formula, space group, theory, result
defect chalcopyrite CdIn2Te4, I-4, "an optimally tuned hybrid (PBE-based, with a spin-orbit correction)", "calculated E_g,dir − E_g,fund (OT hybrid functional) 0.00 eV"
Cu₂InGaTe₄, "I4̄, #82", "an optimally tuned hybrid (PBE-based, with a spin-orbit correction)", "calculated E_g,dir − E_g,fund (OT hybrid functional) 0.00 eV"
SiSe, "Cmc2₁, #36", "an optimally tuned hybrid (PBE-based, with a spin-orbit correction)", "calculated E_g,dir − E_g,fund (OT hybrid functional) 0.10 eV"
Al₂TeSe₂, "I4₁md, #109", "an optimally tuned hybrid (PBE-based, with a spin-orbit correction)", "calculated E_g,dir − E_g,fund (OT hybrid functional) 0.07 eV"
CsYS₄, "P4/nbm, #125", "an optimally tuned hybrid (PBE-based, with a spin-orbit correction)", "calculated E_g,dir − E_g,fund (OT hybrid functional) 0.22 eV"
Zn₃P₂S₈, "I4̄m2, #119", "an optimally tuned hybrid (PBE-based, with a spin-orbit correction)", "calculated E_g,dir − E_g,fund (OT hybrid functional) 0.07 eV"
Lu₂TiO₅, "Cmcm, #63", "an optimally tuned hybrid (PBE-based, with a spin-orbit correction)", "calculated E_g,dir − E_g,fund (OT hybrid functional) 0.07 eV"
Zn4Te3Se, P-43m, "an optimally tuned hybrid (PBE-based, with a spin-orbit correction)", "calculated E_g,dir − E_g,fund (OT hybrid functional) 0.00 eV"
Al₄Ge₂O₈(OH)F₃, "Pc, #7", "an optimally tuned hybrid (PBE-based, with a spin-orbit correction)", "calculated E_g,dir − E_g,fund (OT hybrid functional) 0.00 eV"
LuAlO3, Pnma, "an optimally tuned hybrid (PBE-based, with a spin-orbit correction)", "calculated E_g,dir − E_g,fund (OT hybrid functional) 0.00 eV"
chalcopyrite MgSiP₂, -, an optimally tuned hybrid (PBE-based), "calculated E_g,dir − E_g,fund (OT hybrid functional) 0.00 eV; tuned fraction of short-range exact exchange 25.3 %; Wannier function spread (tuning orbital) 2.92 Å²"
AlSb, "F4̄3m, #216", "an optimally tuned hybrid (PBE-based, with a spin-orbit correction)", "calculated E_g,dir − E_g,fund (OT hybrid functional) 0.54 eV"
KZnAs, "P6₃/mmc, #194", "an optimally tuned hybrid (PBE-based, with a spin-orbit correction)", "calculated E_g,dir − E_g,fund (OT hybrid functional) 0.00 eV"
Mg2ZnSeS2, Cmc21, "an optimally tuned hybrid (PBE-based, with a spin-orbit correction)", "calculated E_g,dir − E_g,fund (OT hybrid functional) 0.00 eV"
Zn₃Te₂Se, "Cc, #9", "an optimally tuned hybrid (PBE-based, with a spin-orbit correction)", "calculated E_g,dir − E_g,fund (OT hybrid functional) 0.00 eV"
P₄O₃S₆, "P2₁/m, #11", an optimally tuned hybrid (PBE-based), "calculated E_g,dir − E_g,fund (OT hybrid functional) 0.00 eV; tuned fraction of short-range exact exchange 40.3 %; Wannier function spread (tuning orbital) 2.06 Å²"
CdIn₂SnO₆, "R3, #146", "an optimally tuned hybrid (PBE-based, with a spin-orbit correction)", "calculated E_g,dir − E_g,fund (OT hybrid functional) 0.06 eV"
Ba₂Sb₂O₇, "Imma, #74", "an optimally tuned hybrid (PBE-based, with a spin-orbit correction)", "calculated E_g,dir − E_g,fund (OT hybrid functional) 0.35 eV"
MgIn₂SnO₆, "R3, #146", "an optimally tuned hybrid (PBE-based, with a spin-orbit correction)", "calculated E_g,dir − E_g,fund (OT hybrid functional) 0.06 eV"
Mg₂B₂O₅, "P1̄, #2", an optimally tuned hybrid (PBE-based), "calculated E_g,dir − E_g,fund (OT hybrid functional) 0.09 eV; tuned fraction of short-range exact exchange 37.8 %; Wannier function spread (tuning orbital) 0.88 Å²"
KZn(CO₃)F, "P6̄c2, #188", "an optimally tuned hybrid (PBE-based, with a spin-orbit correction)", "calculated E_g,dir − E_g,fund (OT hybrid functional) 0.00 eV"
Ti3SnO8, P2, "an optimally tuned hybrid (PBE-based, with a spin-orbit correction)", "calculated E_g,dir − E_g,fund (OT hybrid functional) 0.16 eV"
K₃W₂N₅, "I4₁, #80", "an optimally tuned hybrid (PBE-based, with a spin-orbit correction)", "calculated E_g,dir − E_g,fund (OT hybrid functional) 0.04 eV"
ordered GaTe₀.₅S₀.₅, "P3m1, #156", "an optimally tuned hybrid (PBE-based, with a spin-orbit correction)", "calculated E_g,dir − E_g,fund (OT hybrid functional) 1.10 eV"